Computed values

Fe2Ni3Zn (P4/mmm, tetragonal) was studied in MACE-MPA-0 (machine-learned potential), where its volume equals 11.6 Å³ per atom.